Crystal & Case & Method & Remark & Shortest In–As separation, defect charge +1 [angstrom] & Indium displacement from the lattice site in the +1 charge state [angstrom] \\
\hline
cubic BAs & In$_{\mathrm{B}}$ defect & DD-RSH-CAM & this charge state isn't settled & 2.38 & 0.06 \\